DFT results

KS2Yb, (11-20) slab, around 8 angstroms thick, outermost potassium swapped out for sodium by GGA-PBEsol (remark: 4f levels left out) → DOS within ~0.2 eV of EF 3.257 states/eV per atom
TiNb2Mo (space group Fm-3m), (110) surface, 11.3 Å film by r²SCAN (remark: doubtful) → DOS within ~0.2 eV of EF 1.413 states/eV per atom
Mg2CuAl (space group P4mm) by GGA-PBEsol → DOS within ~0.2 eV of EF 0.350 states/eV per atom, avg. Fermi velocity vF 9.936 10⁵ m/s, Voigt–Reuss–Hill shear modulus 27.32 GPa, Young's modulus (Voigt–Reuss–Hill average) 71.27 GPa, elastic constant C11 100.5 GPa, elastic constant C12 34.85 GPa
tetragonal Co2Sb2Sr (space group I4/mmm), (101) surface plane, 4.0 Å thick film by GGA-PBEsol → DOS within ~0.2 eV of EF 1.020 states/eV per atom, spin polarization ratio near the Fermi energy 10.97 %, largest atomic spin magnetic moment 0.757 Bohr magnetons
monoclinic silver(II,III) oxide (space group P2_1/c), (010) surface plane, 13.8 Å thick film by r²SCAN → DOS within ~0.2 eV of EF 0.521 states/eV per atom
La2InGa (space group Fm-3m), (110) surface, 16.2 Å film by rev-vdW-DF2 → DOS within ~0.2 eV of EF 0.738 states/eV per atom
PtPdSe4 (space group C2/m) by DFT-LDA → DOS within ~0.2 eV of EF 0.372 states/eV per atom
tetragonal Ir8Mg (space group I4/mmm), (110) surface plane, 11.5 Å thick film by GGA-PBEsol → DOS within ~0.2 eV of EF 1.114 states/eV per atom
monoclinic Al2Au8Mg (space group C2/m), (110) surface plane, 7.7 Å thick film by HSEsol (remark: doubtful) → DOS within ~0.2 eV of EF 0.247 states/eV per atom
TaNiSi (space group Pnma), (100) surface, 9.2 Å film by MVS → DOS within ~0.2 eV of EF 0.837 states/eV per atom
monoclinic Pd8SSi2 (space group C2/m), (110) surface plane, 11.5 Å thick film by r²SCAN → DOS within ~0.2 eV of EF 0.435 states/eV per atom
tetragonal CLa5S4 (space group I4/m) by GGA-PBEsol → DOS within ~0.2 eV of EF 0.430 states/eV per atom, Voigt–Reuss–Hill shear modulus 48.21 GPa, Young's modulus (Voigt–Reuss–Hill average) 122.7 GPa, elastic constant C11 187.3 GPa, elastic constant C12 53.10 GPa, elastic constant C13 29.01 GPa
tetragonal CrIr4 (space group I4/m), (001) surface plane, 9.4 Å thick film by DFT-LDA → DOS within ~0.2 eV of EF 1.169 states/eV per atom, spin polarization ratio near the Fermi energy 8.33 %, largest atomic spin magnetic moment 3.031 Bohr magnetons
rhombohedral Mg2Pt3Sc2 (space group R-3m), (10-11) surface plane, 11.6 Å thick film by r²SCAN → DOS within ~0.2 eV of EF 0.494 states/eV per atom
tetragonal CaRuY2 (space group P4/mmm), (110) surface plane, 9.6 Å thick film by HSE → DOS within ~0.2 eV of EF 0.761 states/eV per atom
tetragonal Al4Ru5Ti (space group P4/mmm) by HSE → DOS within ~0.2 eV of EF 0.540 states/eV per atom